{"formula": "Ba2VO3", "sg": "C2/m, #12", "case": "on the lattice of Sr2VO3", "xc": "DFT-HSE06", "computed bandgap [eV]": 1.14}
{"formula": "Rb2FeBr5", "sg": "I4mm, #107", "xc": "PET-OMat-S (machine-learned potential)", "remark": "not the ground state", "polycrystalline shear modulus in the Voigt-Reuss-Hill approximation [GPa]": 2.89, "Hill Young's modulus EH [GPa]": 7.87, "C11 [GPa]": 14.68, "C12 [GPa]": 7.08, "C13 [GPa]": 6.95, "C33 [GPa]": 12.58}